the gas-phase reaction TiMe(OMe)3 → Ti(OMe)3 + Me was studied in PBE0-D3(BJ), where its ΔH_diss(298 K) of the bond equals 232.9 kJ mol⁻¹ and its ΔS of reaction at T = 298 K and p = 1 bar equals 190 J/(mol K). the gas-phase reaction MgCpMe → MgCp + Me was studied in CCSD(T)//PBE0-D3(BJ) (remark: not checked against measurements), where its ΔH_diss(298 K) of the bond equals 270.1 kJ mol⁻¹. Within PBE0-D3(BJ), the gas-phase reaction AsF3 → AsF2 + F is found to have a ΔH_diss(298 K) of the bond of 471.8 kJ mol⁻¹ and a ΔS of reaction at T = 298 K and p = 1 bar of 146 J/(mol K). Within ωB97M-V//PBE0-D3(BJ), the gas-phase reaction Ga(OMe)3 → Ga(OMe)2 + OMe (remark: not checked against measurements) is found to have a ΔH_diss(298 K) of the bond of 354.0 kJ mol⁻¹, a Gibbs free energy change of the reaction at 298 K and 1 bar of 303 kJ mol⁻¹, a Gibbs free energy change of the reaction at 500 K and 1 bar of 267 kJ mol⁻¹ and a Gibbs free energy change of the reaction at 700 K and 1 bar of 231 kJ mol⁻¹. the gas-phase reaction HfEt(OMe)3 → HfEt(OMe)2 + OMe was studied in r2SCAN-D4//PBE0-D3(BJ) (remark: not checked against measurements), where its ΔH_diss(298 K) of the bond equals 489.1 kJ mol⁻¹. the gas-phase reaction LaCp3(py) → LaCp3 + pyridine (py: pyridine) was studied in PBE0-D3(BJ) (remark: not checked against measurements), where its ΔH_diss(298 K) of the bond equals 77.6 kJ mol⁻¹ and its ΔS of reaction at T = 298 K and p = 1 bar equals 162 J/(mol K). the gas-phase reaction InF2 → InF + F was studied in PBE0-D3(BJ) (remark: not checked against measurements), where its ΔH_diss(298 K) of the bond equals 249.8 kJ mol⁻¹ and its ΔS of reaction at T = 298 K and p = 1 bar equals 104 J/(mol K). the gas-phase reaction Sc(nacnac)3 → Sc(nacnac)2 + nacnac (nacnac: N,N'-dimethyl-2,4-pentanediiminato) was studied in ωB97M(2)//PBE0-D3(BJ) (remark: not checked against measurements; the functionals disagree widely), where its ΔH_diss(298 K) of the bond equals 443.7 kJ mol⁻¹.